Within ωB97X-D3(BJ), the transition state of the gas-phase ligand exchange Ru(CH3)Cp(CO)2 + Al(CH3)3 → Ru(CH3)2(CO)2 + Al(CH3)2Cp (singlet path, step 1 of 2) is found to have a Al-C distance (bond that the reaction forms) of 2.45 Å and a Al-C Mayer bond order (bond that the reaction forms) of 0.30.